According to DFT-r2SCAN, Pd5CoSe (No. 123) has a log moment slope with log volume of 0.17 and a hydrostatic bulk modulus of 151 GPa.
According to r2SCAN+rVV10, ordered NbSe1.5S0.5 (No. 156) has a log moment slope with log volume of 0.73 and a hydrostatic bulk modulus of 35.1 GPa.
According to DFT-r2SCAN, Cu2Pt8Fe (No. 12) has a log moment slope with log volume of 0.52 and a hydrostatic bulk modulus of 238 GPa.
At the DFT-r2SCAN level, YNb2O6 (C2/m) shows a log moment slope with log volume of 0.16 and a hydrostatic bulk modulus of 132 GPa.
At the DFT-r2SCAN level, Al3MnV12 (No. 47) shows a log moment slope with log volume of 2.94 and a hydrostatic bulk modulus of 165 GPa.
According to DFT-r2SCAN, Ir4VLa2Si3 (No. 115) has a log moment slope with log volume of 2.85 and a hydrostatic bulk modulus of 171 GPa.
According to DFT-r2SCAN, Sc5Ca (No. 8) has a log moment slope with log volume of 0.02 and a hydrostatic bulk modulus of 46.0 GPa.
At the DFT-r2SCAN level, Al5CoFe4 (No. 123) shows a log moment slope with log volume of 1.44 and a hydrostatic bulk modulus of 142 GPa.